Calculated properties

crystal, system, method, remark, result
beta-Si₃N₄, "P dopant on a Si site complexed with a Hf dopant on a Si site (P_Si–Hf_Si), charge 0, spin 1/2, about C1 symmetry, nucleus: N with 1 P at 1.57 Å, 1 Si at 1.72 Å and 1 Hf at 2.04 Å, 2.04 Å from the atom with the most spin", DD-PBE0 on HSE06 geometries, this charge is never the stable one, ¹⁴N isotropic hyperfine coupling constant 21.4 MHz; nitrogen-14 anisotropic hyperfine parameter (A∥ − a)/2 0.81 MHz; e²Qq/h (¹⁴N) 2.50 MHz; Voronoi spin population of the atom 0.055 electrons
wurtzite GaN, "Au dopant on a Ga site (Au_Ga), charge +1, spin 3/2, about C3v symmetry, nucleus: N with 4 Ga at 1.93 to 1.96 Å, 4.93 Å from the atom with the most spin, mean of 6 alike", DD-PBE0 on HSE06 geometries, -, ¹⁴N isotropic hyperfine coupling constant 0.95 MHz; nitrogen-14 anisotropic hyperfine parameter (A∥ − a)/2 0.56 MHz; e²Qq/h (¹⁴N) 0.14 MHz; Voronoi spin population of the atom 0.029 electrons
wurtzite AlN, "Sc dopant on an Al site complexed with a B dopant on an Al site (Sc_Al–B_Al), charge +1, spin 1/2, about Cs symmetry, nucleus: N with 1 B at 1.48 Å, 2 Al at 1.93 Å and 1 Sc at 2.12 Å, 3.25 Å from the atom with the most spin", HSE06, -, ¹⁴N isotropic hyperfine coupling constant 1.47 MHz; nitrogen-14 anisotropic hyperfine parameter (A∥ − a)/2 1.31 MHz; e²Qq/h (¹⁴N) 1.05 MHz; asymmetry of the EFG tensor 0.20; Voronoi spin population of the atom 0.022 electrons; spin-up minus spin-down s occupation in the atom's PAW sphere 0.001 electrons
hexagonal BN, "N on the B site complexed with N on the B site (N_B–N_B), at the measured lattice, charge -1, spin 1/2, about C1 symmetry, nucleus: N with 2 B at 1.42 to 1.44 Å and 1 N at 1.46 Å, 4.13 Å from the atom with the most spin", r2SCAN on HSE06 geometries, "a lower, rearranged state exists; in a test radical the isotropic part was over 25% off the all-electron value", ¹⁴N isotropic hyperfine coupling constant 10.6 MHz; nitrogen-14 anisotropic hyperfine parameter (A∥ − a)/2 0.85 MHz